DFT results

Formula; Symmetry; Case; Theory; Remark; Result
Mg3SiS; Imma; -; revTPSS; -; electronic density of states near the Fermi level (within about 0.4 eV) 0.153 states/eV per atom
BaMg2Bi2; I4/mmm; neutral Bi vacancy, 45-atom cell; r2SCAN+SOC; -; "theoretical largest eigenvalue gap in the neighborhood of the Fermi level 0.279 eV; theoretical electronic gap between occupied and empty levels 0.000 eV"
In₂Ga₂As₃Sb; Pmm2; neutral Sb antisite on the Ga site (Sb_Ga) (next to 2 As and 2 Sb), 32-atom simulation cell; SCAN+rVV10; doubtful; "cell spin magnetic moment 0.496 Bohr magnetons; maximum site-projected spin moment 0.077 Bohr magnetons"
Hf₂SSe₃; -; two-dimensional structure; HLE17; -; ionisation energy 7.3 eV
Cs₂ThI₆(101̄0) surface; P3̄m1; 21.7 Å thin film; r2SCAN+rVV10; -; electron affinity 2.3 eV
Ti3VO6; R3; -; OFR2; doubtful: it includes the strain energy of another functional's geometry; V₂O₃–Ti₂O₃ mixing energy (R3̄c endmembers as reference) -29.28 meV per atom
In₂Ta₂CO₇; P1; long dopant–dopant distance; r2SCAN; doubtful: the reference from which the result counts may be unsound; pair interaction energy (negative = attractive) -0.532 eV
EuCo₂Si₂; I4/mmm; -; v2-sregTM; -; net magnetic moment μ 1.3 μB per atom
K₄InGa₃S₈; P1; -; r2SCAN; -; mean separation ⟨d⟩ between gallium and its 4 closest neighbors 2.295 angstrom
In₄AlAs₃Sb₂(112̄0) surface; R3m; 8.7 Å thin film; optPBE-vdW; -; electron affinity 4.1 eV
BaMgO2; P4/nmm; (100) surface, 9.8 Å film; PBEsol; -; ionisation energy 4.1 eV
Cs₂In₂As₂O(010) surface; C2/m; 10.8 Å thin film; AM05; doubtful: it includes the strain energy of another functional's geometry; surface energy 0.4 J m-2
ZrTiCoPd; P4mm; -; PBEsol; -; bulk elastic modulus 169 GPa
Hf6ZrNbN8; Cm; neutral Zr-on-Hf antisite (site 2 of 6), 48-atom cell, from the pure elements; r2SCAN; -; formation energy -0.2 eV
MgSc₂Zn; P4/mmm; -; optB86b-vdW; doubtful; avg. Fermi velocity vF 1.930 10⁵ m/s
La₃ZnO; Imma; -; optPBE-vdW; -; electronic density of states near the Fermi level (within about 0.4 eV) 0.800 states/eV per atom
SnHgS₂(112̄0) surface; P3̄m1; 10.9 Å thin film; HSEsol; -; theoretical bandgap 0.0 eV
Al₁₂Si(001) surface; Im3̄; 7.6 Å thin film; PBEsol; -; surface energy 1.0 J m-2
Ba₂ScFeO₆; Fm3̄m; -; HSEsol; not the ground state; "theoretical largest eigenvalue gap in the neighborhood of the Fermi level 1.682 eV; theoretical electronic gap between occupied and empty levels 1.682 eV; maximum site-projected spin moment 2.746 Bohr magnetons"
BaRh₄Sn₆; I4̄2m; -; PET-OMAD-S (machine-learned potential); -; formation energy per atom -0.6 eV per atom
Hf₄SSeTe₆; Pm; In replacing Hf (In_Hf) (site 2 of 4), dopant: In, 12.5%; GAM; -; theoretical electronic gap between occupied and empty levels 0.000 eV
La2Ru5Si4; Fmmm; -; HSE06; -; "electronic density of states near the Fermi level (within about 0.4 eV) 0.182 states/eV per atom; G_VRH 91.77 GPa; polycrystalline Young's modulus (Hill) 231.7 GPa; Poisson's ratio (Voigt–Reuss–Hill average) 0.263"
HfTiGe(101̄0) surface; P6̄2m; 12.1 Å thin film; r2SCAN; -; theoretical bandgap 0.0 eV
SrGaSb(110) surface; Pnma; 8.3 Å thin film; vdW-DF2; doubtful: it includes the strain energy of another functional's geometry; surface energy 0.5 J m-2